Calculated properties

We ran DFT-HSE06 on the Ba-Li pair (Ba(Hf)–Liᵢ) in monoclinic hafnium dioxide [P2₁/c] (charge 0, spin 1/2, about C1 symmetry, nucleus: Hf with 7 O at 2.00 to 2.35 Å, 2.13 Å from the atom with the most spin) (remark: this charge is never the stable one; the isotropic part lacks core polarization) and found that its ¹⁷⁷Hf HFC principal value Aii (lowest in magnitude) is -11.8 MHz, its ¹⁷⁷Hf principal hyperfine coupling constant (middle by magnitude) is -13.2 MHz and its ¹⁷⁷Hf A-tensor eigenvalue of largest magnitude is -14.0 MHz.